DFT results

crystal, space group, functional, result
K, Im-3m, r²SCAN, root-mean-square displacement of K along one axis at 298 K 0.370 Å
stetindite (CeO4Si), -, r²SCAN, root-mean-square displacement of Ce along one axis at 298 K 0.062 Å; root-mean-square displacement of Si along one axis at 298 K 0.063 Å; root-mean-square displacement of O along one axis at 298 K 0.086 Å